{"formula": "adsorbed layer of Ti atoms on Si-terminated C54-TiSi2(111)", "case": "1.36 nm² cell", "xc": "rev-vdW-DF2", "remark": "not checked against measurements; the surface itself rearranges; at best metastable in rev-vdW-DF2; the program warned about an electronic state; may be far too high, as forms that rebuild the surface were set aside", "mean formation energy per adsorbate (7.3 per nm², against Ti(s)) [eV]": -0.15, "mean formation energy per adsorbate (22.0 per nm², against Ti(s)) [eV]": 0.19}
{"formula": "adlayer of CN on Si-terminated IrSi(011) (axes b < a < c)", "case": "1.57 nm² cell", "xc": "RPBE//rev-vdW-DF2", "remark": "not checked against measurements; the surface itself rearranges", "mean formation energy per adsorbate (7.6 per nm², against CH4(g), NH3(g) and H2(g)) [eV]": 2.97, "mean formation energy per adsorbate (8.3 per nm², against CH4(g), NH3(g) and H2(g)) [eV]": 3.08, "mean formation energy per adsorbate (11.4 per nm², against CH4(g), NH3(g) and H2(g)) [eV]": 3.52}
{"formula": "(111) facet of Al3Sc, Al/Sc-terminated, with adsorbed CH3C", "case": "1.16 nm² cell", "xc": "rev-vdW-DF2", "remark": "not checked against measurements", "mean formation energy per adsorbate (0.9 per nm², against CH4(g) and H2(g)) [eV]": 2.01, "mean formation energy per adsorbate (2.6 per nm², against CH4(g) and H2(g)) [eV]": 1.95, "mean formation energy per adsorbate (3.4 per nm², against CH4(g) and H2(g)) [eV]": 1.91, "mean formation energy per adsorbate (6.9 per nm², against CH4(g) and H2(g)) [eV]": 1.93}
{"formula": "OH* on Mo(321)", "case": "1.11 nm² cell", "xc": "optB88-vdW//rev-vdW-DF2", "mean formation energy per adsorbate (12.6 per nm², against H2O(g) and H2(g)) [eV]": -1.41, "mean formation energy per adsorbate (14.4 per nm², against H2O(g) and H2(g)) [eV]": -1.36}
{"formula": "(100) facet of CoSi, Co/Si-terminated, with adsorbed SiF", "case": "1.17 nm² cell", "xc": "r2SCAN+rVV10//rev-vdW-DF2", "remark": "not checked against measurements; lies above a mixture of thinner and denser layers in rev-vdW-DF2; the slab's lower magnetic state isn't used", "mean formation energy per adsorbate (13.7 per nm², against HF(g), SiH4(g) and H2(g)) [eV]": -1.45}
{"formula": "SiH3 adlayer on the Si-terminated TaSi2(10-12) surface", "case": "1.53 nm² cell", "xc": "rev-vdW-DF2", "remark": "not checked against measurements", "mean formation energy per adsorbate (0.7 per nm², against SiH4(g) and H2(g)) [eV]": -0.96, "mean formation energy per adsorbate (2.6 per nm², against SiH4(g) and H2(g)) [eV]": -0.92, "mean formation energy per adsorbate (3.9 per nm², against SiH4(g) and H2(g)) [eV]": -0.88, "mean formation energy per adsorbate (5.2 per nm², against SiH4(g) and H2(g)) [eV]": -0.81}
{"formula": "adlayer of F atoms on Mo/Si-terminated t-MoSi2(110)", "case": "1.25 nm² cell", "xc": "r2SCAN+rVV10//rev-vdW-DF2", "remark": "not checked against measurements; at best metastable in rev-vdW-DF2", "mean formation energy per adsorbate (16.8 per nm², against F2(g)) [eV]": -3.38}
{"formula": "homoepitaxial W adatom layer on W(110)", "case": "1.14 nm² cell", "xc": "optB88-vdW//rev-vdW-DF2", "remark": "not checked against measurements", "mean formation energy per adsorbate (0.9 per nm², against W(s)) [eV]": 1.22, "mean formation energy per adsorbate (14.1 per nm², against W(s)) [eV]": 0.01}
{"formula": "adlayer of dmap on Al-terminated θ-CuAl2(001)", "case": "1.83 nm² cell, dmap: 1-dimethylamino-2-propoxide", "xc": "RPBE//rev-vdW-DF2", "remark": "not checked against measurements; lies above a mixture of thinner and denser layers in rev-vdW-DF2", "mean formation energy per adsorbate (3.3 per nm², against CH4(g), H2O(g), NH3(g) and H2(g)) [eV]": 5.47}
{"formula": "surface-bound CN layer on (010)-oriented ScSi with scandium–silicon termination (unit cell with c < a < b)", "case": "1.16 nm² cell", "xc": "r2SCAN+rVV10//rev-vdW-DF2", "remark": "not checked against measurements", "mean formation energy per adsorbate (0.9 per nm², against CH4(g), NH3(g) and H2(g)) [eV]": 1.44, "mean formation energy per adsorbate (3.4 per nm², against CH4(g), NH3(g) and H2(g)) [eV]": 1.54, "mean formation energy per adsorbate (4.3 per nm², against CH4(g), NH3(g) and H2(g)) [eV]": 1.67, "mean formation energy per adsorbate (5.2 per nm², against CH4(g), NH3(g) and H2(g)) [eV]": 1.81, "mean formation energy per adsorbate (6.9 per nm², against CH4(g), NH3(g) and H2(g)) [eV]": 2.16}
{"formula": "Cl adlayer on the Ni(111) surface", "case": "0.85 nm² cell", "xc": "optB88-vdW//rev-vdW-DF2", "remark": "not checked against measurements", "mean formation energy per adsorbate (9.4 per nm², against Cl2(g)) [eV]": -1.83, "mean formation energy per adsorbate (10.6 per nm², against Cl2(g)) [eV]": -1.67, "mean formation energy per adsorbate (13.0 per nm², against Cl2(g)) [eV]": -1.11}
{"formula": "Si-terminated PtSi(011) surface with adsorbed Pt atoms (lattice axes b < a < c)", "case": "1.58 nm² cell", "xc": "RPBE//rev-vdW-DF2", "remark": "not checked against measurements; the surface itself rearranges; may be far too high, as forms that rebuild the surface were set aside", "mean formation energy per adsorbate (17.7 per nm², against Pt(s)) [eV]": -0.06}
{"formula": "SiF(ads) on δ-Ni2Si(100), Ni termination, axes chosen so that b < a < c", "case": "1.05 nm² cell", "xc": "RPBE//rev-vdW-DF2", "remark": "not checked against measurements; the surface itself rearranges; at best metastable in rev-vdW-DF2", "mean formation energy per adsorbate (15.3 per nm², against HF(g), SiH4(g) and H2(g)) [eV]": -0.59}
{"formula": "adlayer of MeCp on Si-terminated ZrSi2(021) (axes c < a < b)", "case": "1.53 nm² cell", "xc": "RPBE//rev-vdW-DF2", "remark": "not checked against measurements", "mean formation energy per adsorbate (4.6 per nm², against CH4(g) and H2(g)) [eV]": 8.04}
{"formula": "(111) facet of NiSi, Ni/Si-terminated, with adsorbed OH", "case": "1.16 nm² cell", "xc": "rev-vdW-DF2", "remark": "not checked against measurements; the surface itself rearranges; lies above a mixture of thinner and denser layers in rev-vdW-DF2; may be far too high, as forms that rebuild the surface were set aside", "mean formation energy per adsorbate (13.0 per nm², against H2O(g) and H2(g)) [eV]": -0.83}
{"formula": "adlayer of TiCp on Al-terminated Al3Ti(110)", "case": "1.4 nm² cell", "xc": "rev-vdW-DF2", "remark": "not checked against measurements; the program warned about an electronic state", "mean formation energy per adsorbate (1.4 per nm², against Ti(s), CH4(g) and H2(g)) [eV]": 3.94, "mean formation energy per adsorbate (4.3 per nm², against Ti(s), CH4(g) and H2(g)) [eV]": 4.34}
{"formula": "adlayer of iPr-amd on Al/Ni-terminated NiAl(110)", "case": "1.64 nm² cell, iPr-amd: N,N'-diisopropylacetamidinate", "xc": "optB88-vdW//rev-vdW-DF2", "remark": "not checked against measurements", "mean formation energy per adsorbate (0.6 per nm², against CH4(g), NH3(g) and H2(g)) [eV]": 5.15, "mean formation energy per adsorbate (1.2 per nm², against CH4(g), NH3(g) and H2(g)) [eV]": 5.11, "mean formation energy per adsorbate (1.8 per nm², against CH4(g), NH3(g) and H2(g)) [eV]": 5.35}
{"formula": "Cl-covered RhAl(110) surface with Al/Rh termination (atomic Cl adlayer)", "case": "1.01 nm² cell", "xc": "rev-vdW-DF2", "remark": "not checked against measurements; the surface itself rearranges", "mean formation energy per adsorbate (9.9 per nm², against Cl2(g)) [eV]": -1.71}
{"formula": "adlayer of atomic N on Al-terminated γ-TiAl(110)", "case": "1.37 nm² cell", "xc": "r2SCAN+rVV10//rev-vdW-DF2", "remark": "not checked against measurements; the surface itself rearranges; lies above a mixture of thinner and denser layers in rev-vdW-DF2; may be far too high, as forms that rebuild the surface were set aside; the slab's lower magnetic state isn't used", "mean formation energy per adsorbate (11.0 per nm², against N2(g)) [eV]": -1.82, "mean formation energy per adsorbate (11.7 per nm², against N2(g)) [eV]": -1.84, "mean formation energy per adsorbate (13.9 per nm², against N2(g)) [eV]": -1.88}
{"formula": "O-covered NiSi2(111) surface with Si termination (atomic O adlayer)", "case": "1.15 nm² cell", "xc": "rev-vdW-DF2", "remark": "not checked against measurements; the surface itself rearranges; lies above a mixture of thinner and denser layers in rev-vdW-DF2", "mean formation energy per adsorbate (5.2 per nm², against O2(g)) [eV]": -2.67, "mean formation energy per adsorbate (7.8 per nm², against O2(g)) [eV]": -2.85}
{"formula": "adlayer of atomic Ru on Ru/Si-terminated CsCl-type RuSi(110)", "case": "0.97 nm² cell", "xc": "r2SCAN+rVV10//rev-vdW-DF2", "remark": "not checked against measurements; lies above a mixture of thinner and denser layers in rev-vdW-DF2; may include the slab's own magnetism", "mean formation energy per adsorbate (4.1 per nm², against Ru(s)) [eV]": 1.58}
{"formula": "I-covered HfN(100) surface with Hf/N termination (atomic I adlayer)", "case": "1.03 nm² cell", "xc": "r2SCAN+rVV10//rev-vdW-DF2", "remark": "not checked against measurements; lies above a mixture of thinner and denser layers in rev-vdW-DF2; the program warned about an electronic state", "mean formation energy per adsorbate (6.8 per nm², against I2(g)) [eV]": -2.41}
{"formula": "CH3COCHCOCH3 adsorbate layer on the copper (111) surface", "case": "0.9 nm² cell, acac: acetylacetonate", "xc": "rev-vdW-DF2", "remark": "not checked against measurements", "mean formation energy per adsorbate (1.1 per nm², against CH4(g), H2O(g) and H2(g)) [eV]": 5.02, "mean formation energy per adsorbate (2.2 per nm², against CH4(g), H2O(g) and H2(g)) [eV]": 4.93, "mean formation energy per adsorbate (3.3 per nm², against CH4(g), H2O(g) and H2(g)) [eV]": 5.03, "mean formation energy per adsorbate (4.4 per nm², against CH4(g), H2O(g) and H2(g)) [eV]": 5.29, "mean formation energy per adsorbate (5.5 per nm², against CH4(g), H2O(g) and H2(g)) [eV]": 5.81}
{"formula": "Me-amd-covered Ru(0001)", "case": "1.02 nm² cell, Me-amd: N,N'-dimethylacetamidinate", "xc": "rev-vdW-DF2", "remark": "not checked against measurements; a forced packing, past saturation", "mean formation energy per adsorbate (4.9 per nm², against CH4(g), NH3(g) and H2(g)) [eV]": 4.25, "mean formation energy per adsorbate (5.9 per nm², against CH4(g), NH3(g) and H2(g)) [eV]": 5.24}